r²SCAN+rVV10 predicts that TiBr4 on low-cristobalite SiO2(101) with OSiMe3 and OH densities of 2.4 and 2.4 per nm², respectively (molecular adsorption, coverage 0.61 nm⁻²) (remark: not checked against measurements; distant slab atoms move, so it may depend on the cell's size; one of several forms of this termination) has an adsorption energy (negative if bound) of -0.56 eV.
HSE06-D3//r²SCAN+rVV10 gives WCl5 adsorbed at the fluorinated (0001) face of α-Al2O3, 15.3 bridging F per square nanometre (molecular adsorption, coverage 0.73 nm⁻²) (remark: not checked against measurements) an adsorption energy (negative if bound) of -0.59 eV.
rev-vdW-DF2//r²SCAN+rVV10 gives TiCl4 on hydroxylated monoclinic HfO2(-111) with 2.3 terminal and 2.3 bridging OH per nm² (molecular adsorption, coverage 0.76 nm⁻²) (remark: not checked against measurements; a bond of the surface opens) an adsorption energy (negative if bound) of -1.99 eV.
RPBE//rev-vdW-DF2 predicts that atomic F adsorbed on Mo(110) precovered with 7.1 C per nm² (1.12 nm² cell) (remark: the same calculation in rev-vdW-DF2 missed its lab check on clean surfaces; the surface itself rearranges; the layer has a lower arrangement that the search missed; the search may have missed a lower arrangement of the layer; may include a further rebuilding of the surface) has an adsorption energy (negative if bound) of -5.24 eV and a change in adsorption energy from the clean surface (positive if weaker) of -0.63 eV.
RPBE//rev-vdW-DF2 predicts that Ru(dmpd)2 adsorbed on Ru(0001) precovered with 5.0 H per nm² (1.59 nm² cell, dmpd: 2,4-dimethylpentadienyl) (remark: the same calculation in rev-vdW-DF2 missed its lab check on clean surfaces; the search may have missed a lower arrangement of the layer) has an adsorption energy (negative if bound) of 0.95 eV and a change in adsorption energy from the clean surface (positive if weaker) of 0.03 eV.
rev-vdW-DF2//r²SCAN+rVV10 gives TiBr4 adsorbate on a bare silicon (100) substrate, p(2×2) buckled-dimer surface (molecular adsorption, coverage 0.85 nm⁻²) (remark: the same calculation in r2SCAN+rVV10 missed its lab check; partly dissociated, with a bond stretched by over 18%; the gap nearly closes, so it's sensitive to the cell and method; at best metastable, as a reacted form is lower in r2SCAN+rVV10) an adsorption energy (negative if bound) of -1.79 eV.
r²SCAN+rVV10 in VASP predicts that (1,5-cyclooctadiene)dimethylplatinum adsorbed on bare Cu(111) (molecular adsorption, coverage 1.14 nm⁻²) (remark: this method missed its lab check) has an adsorption energy (negative if bound) of -1.14 eV.
r²SCAN+rVV10//rev-vdW-DF2 gives adsorbed cyclic CH2CH2CH2CH2CH2 on the CoSi(100) surface exposing both Co and Si (remark: the same calculation in rev-vdW-DF2 missed its lab check; the slab's lower magnetic state isn't used) an adsorption energy (negative if bound) of -0.71 eV and a formation energy (against CH4(g) and H2(g)) of 3.22 eV.
ωB97M-V//r²SCAN+rVV10 gives SiH3(NMe2) adsorbed on hydroxylated monoclinic ZrO2(-111), with 4.5 bridging OH per nm² (molecular adsorption, coverage 0.75 nm⁻²) (remark: not checked against measurements; a bond of the surface opens) an adsorption energy (negative if bound) of -1.93 eV.